* RbKAuBi in Pbcm: r²SCAN+rVV10 volume 36 Å^3/atom